[GW (G0W0 from HSE06)] trigonal AgAlBaF6 in P312, No. 149, P = 1.5 GPa: calculated minimum direct band gap = 7.260 eV